Simulation summary

At the r²SCAN+rVV10 with HSE06 band edges level, Pm-3m TmIn3(110) on I-42d AgInTe2(110) (remark: this method failed a lab check: a barrier's change between two metals on one substrate; 4f levels left out) shows an electron barrier of 0.04 eV and a hole barrier of 0.75 eV.
At the r²SCAN+rVV10 level, cubic Laves phase YRh2 (111) on a tetragonal TeO2 (100) substrate shows a shortest distance across of 2.09 Å and an interface dipole of -2.03 eV.
At the r²SCAN+rVV10 with HSE06 band edges level, Pb (111) on top of In2O3 (110) (bixbyite type) shows an electron barrier of -0.23 eV.
According to r²SCAN+rVV10 with HSE06 band edges, a mullite-type Bi2Al4O9 (100)/cubic Ge (110) junction has a valence offset (film less substrate) of -2.80 eV and a conduction offset (film less substrate) of 0.39 eV.
At the r²SCAN+rVV10 level, Au(001) on ZrO2(100) (polar orthorhombic hafnia structure) (remark: this method failed a lab check: a work of adhesion's change between two substrates) shows a work of separation of 0.66 J/m², a work of adhesion (at most twice the metal's surface energy) of 0.66 J/m² and a contact angle of 122 degrees.
At the r²SCAN with HSE06 band edges level, ScNi2Ga on Si(001) (remark: this method failed its lab check) shows an electron barrier of 0.25 eV and a hole barrier of 0.87 eV.
According to r²SCAN with HSE06 band edges, TaPt3 on top of Si (111) (remark: this method failed its lab check) has an electron barrier of 0.67 eV and a hole barrier of 0.45 eV.
At the DFT-r2SCAN level, Ba on AlP(110) shows an interface energy of -1.23 J/m².
At the DFT-r2SCAN level, Nb3Rh on top of c-BN (001) shows an interface energy of 3.14 J/m².
At the r²SCAN+rVV10 with HSE06 band edges level, an orthorhombic OsAs2 (010)/trigonal SrSb2O6 (11-20) junction shows a valence offset (film less substrate) of 2.90 eV and a conduction offset (film less substrate) of -0.70 eV.
According to r²SCAN+rVV10, a tetragonal CuGaS2 (110)/cubic GaP (110) junction (remark: this method missed its lab check) has a conduction offset (film less substrate) of -0.26 eV.
At the DFT-HSE06 level, a tetragonal InGaP2 (100) [zincblende (110)]/tetragonal ZnGeAs2 (110) junction (remark: not checked against measurements) shows a valence offset (film less substrate) of -0.45 eV and a conduction offset (film less substrate) of 0.30 eV.